Formula; System; Theory; Remark; Initial-state O 1s core-level shift (CLS) from the mean O binding energy in the defect-free film [eV]; Defect-induced initial-state shift in the O 1s binding energy of the same atom [eV]
low-density a-InGaZnO4 (ρ = 5.53 g/cm³); "O atom (bonded to 1 Ga and 2 Zn; 2.98 Å from the defect) at interstitial H (charge -1; as H on metal; nearest metals Zn at 1.7 Å, Zn at 1.7 Å, Ga at 3.3 Å, Zn at 3.5 Å and In at 3.7 Å)"; r²SCAN; "not checked against measurements; a learned potential made the glass; usually not the lowest form at this charge; without the cell's charged background, about 0.2 eV higher per unit of positive charge; with the core hole its sign may differ"; -0.75; -0.61
amorphous In-Zn mixed oxide with a molar In-to-Zn ratio of 1:2; "O atom (bonded to 3 In and 1 Zn; 4.00 Å from the defect) at interstitial H (charge -1; as a hydroxyl; nearest metals Zn at 2.5 Å, Zn at 2.5 Å, Zn at 2.6 Å, Zn at 2.6 Å and In at 2.7 Å)"; r²SCAN; "not checked against measurements; a learned potential made the glass; it may ionize in a larger cell; metals trap two of the electrons, and in HSE06 such forms are almost never as stable as charge +1; without the cell's charged background, about 0.2 eV higher per unit of positive charge; with the core hole its sign may differ"; -0.07; -0.26